| Crystal | Symmetry | System | Method | Result |
|---|---|---|---|---|
| Sb₂SeTe₂(010) surface | C2/m, no. 12 | 4.2-Å-thick slab | DFT-PBEsol | electron affinity 3.59 eV |
| sudburyite (PdSb) | P63/mmc | (10-10) surface, 14.1 Å film | DFT (LDA) | mean distance to the nearest neighbour 2.681 Å; distance between the film's outermost nuclei 12.58 Å; shortest distance between two atoms 2.656 Å |